DFT results

## free-standing (-111) slab of monoclinic (P21/c) Hf0.5Zr0.5O2 with 6 cation layers, Hf and Zr in alternate planes, with 2 H2O taken up on each face, doped with 1 Ge for Hf per 44 Å² cell, dopants in the outermost cation layer at the face with the higher vacuum level before doping
PBEsol on r2SCAN+rVV10 geometries results
remark: the same calculation in r2SCAN+rVV10 missed its lab check; includes a lasting rearrangement of the host
Ge segregation energy relative to the film centre, negative when favourable: -0.544 eV per Ge